Simulation summary

DFT-PBEsol run on Heusler ZrRu₂Sn, (001) plane strained biaxially by +1% finished: calculated band gap = 0.00 eV
DFT (LDA) run on anatase-type tin(IV) oxide [I4₁/amd] finished: calculated band gap = 1.64 eV [observed: SnO2 (rutile, P42/mnm): band gap = 3.5 eV]
TASK run on Ga₄Al₂P₃As₃ [P4̄m2], +3% strain applied along the [100] axis finished: calculated band gap = 2.04 eV
DFT (LDA) run on cubic Laves phase TiCr₂, +1% strain applied along the [111] axis finished: calculated band gap = 0.00 eV
hybrid DFT (HSE06) run on wurtzite beryllium selenide [P6₃mc], [11̄00]–[112̄0] shear strain: +1.5% finished: calculated band gap = 4.11 eV [observed: unstrained BeSe (F-43m): band gap = 4.2 eV]
r²SCAN-L run on MgZnYSi₂ [Pmmm] finished: calculated band gap = 0.00 eV
r²SCAN+D3(BJ) run on SnPtMo₂S₈ [P6̄m2] finished: calculated band gap = 0.00 eV
DFT-PBEsol run on LaY₃In₄S₁₂ [Pm] finished: calculated band gap = 1.61 eV
DD-r²SCANH run on Li2Mg2AlGaO6 [C2] finished: calculated band gap = 7.92 eV
hybrid DFT (HSE06) run on VIrSb [F-43m], at 2.5 GPa finished: calculated band gap = 0.00 eV
sX-LDA run on Gd₃ScN [Pm3̄m] finished: calculated band gap = 0.00 eV
hybrid DFT (HSE06) run on InAl₂P₃ [Imm2], (001) plane strained biaxially by +1.2% finished: calculated band gap = 2.20 eV
GFN1-xTB (tight binding) run on anatase titanium(IV) oxide [I4₁/amd] finished: calculated band gap = 1.72 eV [observed: band gap = 3.3 eV (anatase)]
HSEsol run on BaPtZn2Sn [I4mm] finished: calculated band gap = 0.00 eV
DFT (r2SCAN) run on GaAlAsSb [Pmm2] finished: calculated band gap = 0.45 eV
hybrid DFT (HSE06) run on TaTiMo₁₀ [C2/m] finished: calculated band gap = 0.00 eV